{"compound": "gas-phase reaction In(OEt) → InH + MeCHO", "method": "PBE0-D3(BJ)", "remark": "not checked against measurements", "molar enthalpy of reaction, Δ_rH_m, at 298 K [kJ mol⁻¹]": 166.1, "reaction entropy ΔS_r (298 K, 1 bar) [J/(mol K)]": 140}